Simulation summary

1. SrO (space group Fm-3m), (110) surface, 16.4 Å slab, relaxed in the 1×1 cell, cut between atomic planes 1.82 Å apart, with Sr and O outermost on both sides: r²SCAN (remark: may be a surface state) ionization energy from the highest occupied level 3.28 eV